Q: What does r²SCAN give for a (1 0 1) slab of Bi<sub>2</sub>CuTi<sub>4</sub> (I4/mcm) (8.7 Å film)?
A: The mean nearest-neighbor separation is 2.598 Å, the z<sub>max</sub> − z<sub>min</sub> of the slab's atomic positions is 7.752 Å and the shortest interatomic distance is 2.384 Å.

Task: estimate the GGA-PBEsol result for a (110) slab of FeNiTi<sub>4</sub> (about 8 Å thick, with Cu for the outermost Fe).
Answer: mean nearest-neighbor separation 2.459 Å, vertical distance between the top and bottom atoms 6.392 Å and substituent–host nearest-neighbor distance in the film 2.539 Å

Q: What does r²SCAN give for the (100) surface of NbRhAs2 (Pnma) (8.5 Å film)?
A: The mean nearest-neighbor separation is 2.470 Å, the z<sub>max</sub> − z<sub>min</sub> of the slab's atomic positions is 7.612 Å and the shortest interatomic distance is 2.358 Å.

Task: estimate the r²SCAN result for the (110) surface of Ag5Al4 (I4/mmm) (12.3 Å film).
Answer: mean nearest-neighbor separation 2.766 Å, z<sub>max</sub> − z<sub>min</sub> of the slab's atomic positions 10.30 Å and shortest interatomic distance 2.746 Å

Task: estimate the r²SCAN result for a (0 1 0) slab of C<sub>2</sub>Hf<sub>2</sub>Ti (C2/m) (9.2 Å film).
Answer: mean nearest-neighbor separation 2.156 Å, z<sub>max</sub> − z<sub>min</sub> of the slab's atomic positions 7.021 Å and shortest interatomic distance 2.077 Å

Task: estimate the GGA-PBEsol result for a (001) slab of VW (about 9 Å thick ({110} on the underlying cubic axes), with Hf for the outermost V).
Answer: mean nearest-neighbor separation 2.643 Å, vertical distance between the top and bottom atoms 6.964 Å and substituent–host nearest-neighbor distance in the film 2.651 Å

Task: estimate the r²SCAN result for a (11-20) slab of Ba<sub>2</sub>Ga<sub>2</sub>SrZn<sub>2</sub> (R-3m) (4.5 Å film).
Answer: mean nearest-neighbor separation 2.830 Å, z<sub>max</sub> − z<sub>min</sub> of the slab's atomic positions 4.264 Å and shortest interatomic distance 2.532 Å

Task: estimate the HSE result for a (1 0 0) slab of Al<sub>3</sub>As<sub>3</sub>Ga<sub>2</sub>Sb<sub>2</sub> (Imm2) (8.3 Å film).
Answer: mean nearest-neighbor separation 2.503 Å, z<sub>max</sub> − z<sub>min</sub> of the slab's atomic positions 7.068 Å and shortest interatomic distance 2.423 Å